Computed values

Q: What does DFT-HSE06 give for a boron substitutional on tin (B(Sn)) in Ca₂SnO₄ [Pbam] (1 of 4 replaced)?
A: The computed gap between filled and empty levels is 2.416 eV, the net spin moment of the cell is 1 μB and the largest spin moment on one atom is 0.465 μB.

Task: estimate the HSE06+D3(BJ) result for As substituting for S (site 2 of 3) in Hf3Sn2S3Se7 [P3m1] (1 in 9).
Answer: computed gap between filled and empty levels 0.000 eV